DFT results

According to DFT (PBEsol), Mo₂Co₂PtNi in P4/mmm, #123 has a formation energy from the elements of 0.08 eV atom⁻¹.
According to DFT (PBEsol), NbPS in Immm, #71 has a formation energy from the elements of -0.96 eV atom⁻¹.
According to DFT-LDA, MgTlInZnF6 in F-43m has a formation energy from the elements of -2.54 eV atom⁻¹.
At the SCAN+rVV10 level, BiSF in Pnma shows a formation energy from the elements of -1.33 eV atom⁻¹.
According to HSE06 hybrid DFT, Sc₃Ru₂In₃ in P-62m, #189 has a formation energy from the elements of -0.52 eV atom⁻¹.
At the DFT (PBEsol) level, ordered GaP₀.₄As₀.₂Sb₀.₄ in R3m, #160 shows a formation energy from the elements of -0.21 eV atom⁻¹.
According to HSE06 hybrid DFT, TiCuAl in P4/nmm, #129 (remark: doubtful: it includes the strain energy of another functional's geometry) has a formation energy from the elements of -0.25 eV atom⁻¹.
At the mBEEF level, Lu3Al in Pm-3m shows a formation energy from the elements of -0.20 eV atom⁻¹.
According to MS0, BeZnPb₂As₄ in I-42m, #121 (remark: doubtful: it includes the strain energy of another functional's geometry) has a formation energy from the elements of -0.07 eV atom⁻¹.
According to r2SCAN meta-GGA, NbIr₅ in Cmmm, #65 has a formation energy from the elements of -0.41 eV atom⁻¹.
According to RPA@r²SCAN, RuB in P6₃/mmc, #194 has a formation energy from the elements of -0.25 eV atom⁻¹.
At the r²SCAN+D3(BJ) level, ordered Ag₂Si₀.₅Ge₀.₅Te₃ in Cm, #8 (remark: doubtful: it includes the strain energy of another functional's geometry) shows a formation energy from the elements of -0.05 eV atom⁻¹.
According to HSE06 hybrid DFT, V₅Fe in Cmmm, #65 has a formation energy from the elements of 0.06 eV atom⁻¹.
At the r2SCAN meta-GGA level, KRbTiF₄Cl₂ in Cm, #8 shows a formation energy from the elements of -3.03 eV atom⁻¹.
At the rev-vdW-DF2 level, ordered CdS₀.₆Te₀.₄ in I-4m2, #119 shows a formation energy from the elements of -0.56 eV atom⁻¹.
According to r2SCAN meta-GGA, SrCO₃ in R3m, #160 has a formation energy from the elements of -2.46 eV atom⁻¹. Experimentally, SrCO3 (Pnma) has a formation enthalpy of -1220.1 kJ/mol, or -2.5291 eV/atom (298 K).